Calculated properties

Within r2SCAN, orthorhombic Ni5Si in Cmmm is found to have a vF (rms) of 3.18 10⁵ m/s, an intraband plasma frequency for a-axis polarisation of 4.42 eV, a plasma energy along the b direction of 4.39 eV and a ħω_p,c of 5.09 eV. Mn2Co3Ge in P-3m1 was studied in r2SCAN, where its vF (rms) equals 2.90 10⁵ m/s, its intraband plasma frequency for a-axis polarisation equals 2.83 eV, its plasma energy along the b direction equals 2.83 eV and its ħω_p,c equals 3.07 eV.